DFT results

Compound  Symmetry  Method  Result
orthorhombic intermetallic Nb6Mo5Al  Immm  r²SCAN  orbital-resolved DOS at EF for Nb 4d (eV⁻¹ per Nb atom) 0.48; orbital-resolved DOS at EF for Mo 4d (eV⁻¹ per Mo atom) 0.48; orbital-resolved DOS at EF for Al 3p (eV⁻¹ per Al atom) 0.25
tetragonal intermetallic VMnPd2  P4/mmm  r²SCAN  on-site magnetic moment m_V -2.13 μB; on-site magnetic moment m_Mn 3.87 μB; on-site magnetic moment m_Pd 0.10 μB